When the β-(In0.25Ga0.75)2O3/β-Al0.5In0.5GaO3 heterojunction on a (001) β-(In0.25Ga0.75)2O3 substrate is calculated with a dielectric-dependent hybrid+SOC, the conduction-band offset (β-Al0.5In0.5GaO3 minus β-(In0.25Ga0.75)2O3) is 0.273 eV, the computed energy gap of β-(In0.25Ga0.75)2O3 is 4.40 eV and the computed energy gap of β-Al0.5In0.5GaO3 is 4.55 eV.
We ran r2SCAN+rVV10 on W2B (101)/AlSb (110) and found that its closest atomic contact across the interface is 2.11 Å and its interface dipole potential is -0.00155 eV.
When TiSi2 (010) (Cmcm) on top of rhombohedral Ga2O3 (0001) is calculated with r2SCAN+rVV10 with HSE06 band edges (remark: this method failed a lab check: a barrier's change between two metals on one substrate), the ΦBn is 0.639 eV and the ΦBp is 4.00 eV.
We ran a dielectric-dependent hybrid+SOC on the Ba0.5Pb0.5TiO3/SrSn0.5Ti0.5O3 heterojunction on a (001) GdScO3 substrate and found that its valence-band offset (Ba0.5Pb0.5TiO3 minus SrSn0.5Ti0.5O3) is 1.23 eV, its computed energy gap of Ba0.5Pb0.5TiO3 is 2.55 eV and its computed energy gap of SrSn0.5Ti0.5O3 is 5.21 eV.
When Au (111) on top of BaCO3 (100) is calculated with r2SCAN+rVV10 with HSE06 band edges (remark: this method failed a lab check: a barrier's change between two metals on one substrate), the ΦBn is 3.97 eV and the ΦBp is 2.29 eV.
When Fm-3m TbTe(100) on R3m InGaZnO4(11-20) is calculated with r2SCAN+rVV10, the closest atomic contact across the interface is 1.99 Å and the interface dipole potential is -0.628 eV.
When Pnma NiGe(101) on P4/mmm Ca3BN3(110) is calculated with r2SCAN+rVV10, the closest atomic contact across the interface is 1.91 Å and the interface dipole potential is 2.80 eV.
We ran r2SCAN with HSE06 band edges on a ScSi/AlAs (110) Schottky contact (remark: this method failed a lab check: a barrier's change between two contacts on one III–V crystal; this method failed a lab check: a barrier's change between two nitrides or other such compounds on Si or Ge) and found that its ΦBn is 0.766 eV and its ΦBp is 1.23 eV.